Simulation summary

When NbRuRhAu [Pmmm] is calculated with DFT-r2SCAN, the average Bader charge of Nb is 1.47 e, the average Bader charge of Ru is -0.28 e, the average Bader charge of Rh is -0.44 e and the average Bader charge of Au is -0.75 e.
We ran DFT-r2SCAN on Ag2ZrF6 [C2/c] and found that its conduction-band density-of-states effective mass is 0.60 m_0, its electron effective density of states (Nc) at 300 K is 1.2e+19 per cm³, its energy distance from the lowest conduction band to the next is 1.44 eV, its valence-band hole effective mass is 8.1 m_0, its hole DOS effective mass is 11 m_0 and its effective density of states in the valence band at 300 K is 9.5e+20 per cm³.
When SrCuAs2O7 [P21/c] is calculated with DFT-HSE06, the magnitude of the largest Cu magnetic moment within atomic spheres is 0.77 μ_B.
We ran r2SCAN+rVV10 on Sr2PdSi [R3m] and found that its mean Bader basin volume V_Bader of Sr is 36.4 Å3, its mean Bader basin volume V_Bader of Pd is 28.8 Å3 and its mean Bader basin volume V_Bader of Si is 29.2 Å3.
We ran DFT-r2SCAN on Ti6Ir7Al16 [Fm-3m] and found that its imaginary dielectric function ε2 (interband only) at 3 eV is 9.9 and its imaginary dielectric function ε2 (interband only) at 5 eV is 7.8.
We ran DFT-HSE06 on Ba2NAt [R-3m] and found that its calculated bandgap is 1.96 eV.
We ran DFT-r2SCAN on Na6AgCl8 [Fm-3m] and found that its total magnetic moment per atom is 0.07 Bohr magnetons per atom.
When C10H8Br2N2Pb [C2/c] is calculated with r2SCAN + spin-orbit coupling, the spin splitting ΔEVB is 0.00 meV, the valence-band linear Rashba/Dresselhaus spin-splitting coefficient is 0.00 eV Å, the spin-splitting energy ΔE (CB) is 0.00 meV and the conduction-band spin-splitting coefficient α is 0.00 eV Å.
We ran r2SCAN+rVV10 on Ag4TeCl2 [Cc] and found that its average Bader charge of Ag is 0.34 e, its average Bader charge of Te is -0.16 e and its average Bader charge of Cl is -0.60 e.
When BaMg2Zn3 [Cmcm] is calculated with DFT-r2SCAN, the unscreened Drude plasma frequency ħω_p is 3.55 eV, the minimum unscreened ħω_p over polarizations is 3.42 eV, the lowest plasmon frequency is 10.45 eV, the localised surface plasmon Q factor (−ε1/ε2) for 633 nm light is 0.47, the solar absorptance αs (opaque) is 32 % and the visible light transmittance of a 10 nm film is 21 %.
When Rb2TiCl5F [I4mm] is calculated with r2SCAN+rVV10, the conduction-band effective mass is 3.20 m_0.
When GeSe2 [Fdd2] is calculated with r2SCAN+rVV10, the conduction-band density-of-states effective mass is 3.0 m_0, the electron effective density of states (Nc) at 300 K is 1.3e+20 per cm³, the energy distance from the lowest conduction band to the next is 0.16 eV, the valence-band hole effective mass is 5.5 m_0, the hole DOS effective mass is 6.7 m_0 and the effective density of states in the valence band at 300 K is 4.4e+20 per cm³.
When Zn2Se3O8 [C2/c] is calculated with DFT-r2SCAN, the n(Zn 3d) per atom summed over filled states is 9.9, the centre of gravity of the occupied Zn 3d states with respect to the top of the valence band is -4.02 eV, the n(Se 4p) per atom summed over filled states is 2.1, the centre of gravity of the occupied Se 4p states with respect to the top of the valence band is -4.64 eV, the n(O 2p) per atom summed over filled states is 5.0 and the centre of gravity of the occupied O 2p states with respect to the top of the valence band is -2.70 eV.
When MgAl2TeS6 [C2/c] is calculated with r2SCAN + spin-orbit coupling, the spin splitting ΔEVB is 0.00 meV, the valence-band linear Rashba/Dresselhaus spin-splitting coefficient is 0.00 eV Å, the spin-splitting energy ΔE (CB) is 0.00 meV and the conduction-band spin-splitting coefficient α is 0.00 eV Å.
We ran DFT-HSE06 on C9H14ClNO6 [C2/c] and found that its calculated bandgap is 4.40 eV.
When Sc7Au2Se2 [Imm2] is calculated with DFT-r2SCAN, the formation energy is -1.02 eV per atom.